Computed values

We ran HSE06 on the aluminum–calcium complex (Al(Ga)–Ca(Ga)) in α-gallium(III) nitride (charge 0, spin 1/2, about C1 symmetry, nucleus: Ga with 4 N at 1.92 to 1.96 Å, 1.96 Å from the atom with the most spin) (remark: the isotropic part lacks core polarization) and found that its ⁶⁹Ga principal hyperfine coupling constant (smallest in magnitude) is -94.7 MHz, its ⁶⁹Ga principal hyperfine coupling constant (second largest in magnitude) is -97.8 MHz and its largest-magnitude principal value of the ⁶⁹Ga hyperfine tensor is -99.7 MHz.
We ran HSE06 on O on As's site next to Se on As's site in zinc-blende GaAs (space group F-43m) (charge +1, spin 1/2, about Cs symmetry, nucleus: Ga with 4 As at 2.44 to 2.46 Å, 4.09 Å from the atom with the most spin, mean of 2 alike) (remark: this charge is never the stable one; the isotropic part lacks core polarization) and found that its ⁶⁹Ga principal hyperfine coupling constant (smallest in magnitude) is 81.2 MHz, its ⁶⁹Ga principal hyperfine coupling constant (second largest in magnitude) is 83.1 MHz and its largest-magnitude principal value of the ⁶⁹Ga hyperfine tensor is 101 MHz.
When the calcium–vacancy complex (Ca(Ga)–Va(O)) in monoclinic gallia (charge +2, spin 1/2, on the Ga site with 4 O at a mean 1.84 Å and the O site with 3 Ga at a mean 1.91 Å, about C1 symmetry, nucleus: Ga with 6 O at 1.92 to 2.08 Å, 2.06 Å from the atom with the most spin) is calculated with HSE06 (remark: the isotropic part lacks core polarization), the ⁶⁹Ga principal hyperfine coupling constant (smallest in magnitude) is -47.5 MHz, the ⁶⁹Ga principal hyperfine coupling constant (second largest in magnitude) is -47.9 MHz and the largest-magnitude principal value of the ⁶⁹Ga hyperfine tensor is -48.5 MHz.